pristine tungsten (110) substrate, surface W atom (bonded to 2 H and 10 W, and to C of the adsorbate; level with the adsorbate-free surface's top heavy atom) beside reacted Hf(NMe2)4 (split into C8H23HfN4 (on W) and H (on W)), adsorbed at an areal density of 0.88/nm² by r2SCAN on r2SCAN+rVV10 geometries (remark: other products may be lower) => ground-state QTAIM charge of W 0.24 e, Bader charge on W in the core-hole state, including the charge of the hole -0.34 e